{"formula": "BaCd2P2", "sg": "No. 164", "xc": "PET-OMAD-S (machine-learned potential)", "formation energy [eV/atom]": -0.6}
{"formula": "ordered LiMg0.5Cd0.5", "sg": "No. 194", "xc": "r2SCAN", "formation energy [eV/atom]": -0.1}